Calculated properties

[CCSD(T) with measured sublimation enthalpies] reaction Pt(CH3)3Cp(g) → Pt(s) + 4 C2H2(g) + 3 H2(g): 298 K reaction enthalpy = 7.17 eV
[CCSD(T) with measured sublimation enthalpies] reaction MoH2Cp2(g) + 9 O2(g) → Mo(s) + 8 CO2(g) + 2 CO(g) + 6 H2(g): 298 K reaction enthalpy = -37.53 eV
[ωB97M(2) with measured sublimation enthalpies and rev-vdW-DF2's formation energy of the solid] reaction TiCpCl3(g) + 7/2 SiH3N(CH3)2(g) → TiSi2(s) + 7/2 CH3NCH2(g) + 3/2 SiCl2(g) + 5/2 C2H2(g) + 7 H2(g) (remark: the same calculation in ωB97M-V missed its lab check): 298 K reaction enthalpy = 12.01 eV
[CCSD(T) with measured sublimation enthalpies and rev-vdW-DF2's formation energy of the solid] reaction Sc(Me-amd)Cp2(g) + 3 AlH3(N(CH3)3)(g) → Al3Sc(s) + 30/11 CpH(g) + 24/11 N(CH3)3(g) + 31/11 HCN(g) + 89/11 H2(g), Me-amd: N,N'-dimethylacetamidinate: 298 K reaction enthalpy = 7.96 eV
[CCSD(T) with measured sublimation enthalpies and rev-vdW-DF2's formation energy of the solid] reaction 5 TiF4(g) + 112/9 SiCl4(g) + 16 H2(g) → Ti5Si3(s) + 80/9 SiCl2F2(g) + 5/9 SiF4(g) + 32 HCl(g): 298 K reaction enthalpy = 16.25 eV
[CCSD(T) with measured sublimation enthalpies] reaction Ru(dmbd)(CO)3(g) + 5 O3(g) → Ru(s) + 9 CO2(g) + 5 H2(g), dmbd: 2,3-dimethylbutadiene: 298 K reaction enthalpy = -39.30 eV
[ωB97M(2) with measured sublimation enthalpies and rev-vdW-DF2's formation energy of the solid] reaction NiCp(NO)(g) + 5/2 SiH2I2(g) → NiSi(s) + cyclo[CH(SiI3)CHCHCHCH](g) + 1/2 SiI2(g) + 1/2 I2(g) + NH3(g) + H2O(g) (remark: the same calculation in ωB97M-V missed its lab check): 298 K reaction enthalpy = -2.69 eV
[ωB97M(2) with measured sublimation enthalpies] reaction Ir(CH2CHCH2)(CO)3(g) + 1/4 N2H4(g) → Ir(s) + 3/2 C2H2(g) + 3 CO(g) + 3/2 H2(g) + 1/4 N2(g) (remark: the same calculation in ωB97M-V missed its lab check): 298 K reaction enthalpy = 4.63 eV
[CCSD(T) with measured sublimation enthalpies] reaction Rh(hfac)(CO)2(g) + 1/2 CH3OH(g) → Rh(s) + 1/2 Hhfac(g) + CF3CHO(g) + 1/4 C2H4(g) + 5/2 CO(g), Hhfac: hexafluoroacetylacetone (enol), hfac: hexafluoroacetylacetonate: 298 K reaction enthalpy = 1.37 eV
[ωB97M-V with measured sublimation enthalpies] reaction Co(acac)2(g) + 6 O2(g) → Co(s) + 6 CO2(g) + 4 CO(g) + 7 H2(g), acac: acetylacetonate (remark: this method missed its lab check): 298 K reaction enthalpy = -20.32 eV
[CCSD(T) with measured sublimation enthalpies and rev-vdW-DF2's formation energy of the solid] the reaction MoF6(g) + 21/2 SiH2I2(g) → MoSi2(s) + 3/2 SiF4(g) + 7 SiHI3(g) + 7 H2(g): 298 K reaction enthalpy = -11.29 eV
[ωB97M(2) with measured sublimation enthalpies and rev-vdW-DF2's formation energy of the solid] reaction 5 Al(CH3CH(CH2)CH3)3(g) + Ni(Me-amd)2(g) → NiAl3(s) + 2 Al(CH3CH(CH2)CH3)2(Me-amd)(g) + 11 CH3C(CH2)CH3(g) + 11/2 H2(g), Me-amd: N,N'-dimethylacetamidinate (remark: the same calculation in ωB97M-V missed its lab check): 298 K reaction enthalpy = 2.45 eV